[DFT-r2SCAN] PaNi2B2 (space group No. 139) (remark: the magnetic order is undecided): magnetic moment per atom = 0.0 μB/atom
[DFT-r2SCAN] Mn2Ru (space group Pnma): magnetic moment per atom = 0.0 μB/atom
[DFT-r2SCAN] Sr4Al2Ti2O11 (space group No. 139): magnetic moment per atom = 0.0 μB/atom
[DFT-r2SCAN] ScCoRhGa4 (space group P4/mmm): magnetic moment per atom = 0.0 μB/atom
[DFT-r2SCAN] ThTi2Si2C (space group Pmmn) (remark: the magnetic order is undecided): magnetic moment per atom = 0.0 μB/atom
[r²SCAN+rVV10] CsMnVSe3 (space group No. 63): magnetic moment per atom = 0.0 μB/atom
[r²SCAN+D4] C3H2N2Cl4 (space group No. 8): magnetic moment per atom = 0.0 μB/atom
[r²SCAN+D3] H6Si2O (space group No. 4): magnetic moment per atom = 0.0 μB/atom
[DFT-PBE] trigonal Te (space group P3121): magnetic moment per atom = 0.0 μB/atom
[DFT-r2SCAN] SrAl2Si2 (space group No. 164): magnetic moment per atom = 0.0 μB/atom
[DFT-PBE] Sr2AuP2 (space group No. 194): magnetic moment per atom = 0.0 μB/atom
[DFT-r2SCAN] NaAlGeO4 (space group No. 36): magnetic moment per atom = 0.0 μB/atom
[DFT-r2SCAN] Rh4CuAl3 (space group No. 47): magnetic moment per atom = 0.0 μB/atom
[DFT (LDA)] Ni2SiP3 (space group No. 6): magnetic moment per atom = 0.0 μB/atom
[DFT-r2SCAN] GdIr3 (space group Pm-3m): magnetic moment per atom = 0.0 μB/atom
[DFT-PBE] Hg3Ga2S2Cl8 (space group No. 164): magnetic moment per atom = 0.0 μB/atom
[DFT-r2SCAN] Cs2Al4O7 (space group C2/m): magnetic moment per atom = 0.0 μB/atom
[r²SCAN+rVV10] KCuHfTe3 (space group No. 63): magnetic moment per atom = 0.0 μB/atom
[r²SCAN+U] MnO (space group I-4m2): magnetic moment per atom = 0.0 μB/atom
[DFT-r2SCAN] Fe2IrTcO8 (space group No. 3): magnetic moment per atom = 0.0 μB/atom
[r²SCAN+rVV10] La4Cu3Sb5As3 (space group Pmm2): magnetic moment per atom = 0.0 μB/atom
[r²SCAN+rVV10] ordered PtGe0.5Si0.5Te (space group No. 8): magnetic moment per atom = 0.0 μB/atom
[HSEsol] Li6TeS2 (space group No. 189): magnetic moment per atom = 0.0 μB/atom
[DFT-r2SCAN] Mo2BC (space group No. 63): magnetic moment per atom = 0.0 μB/atom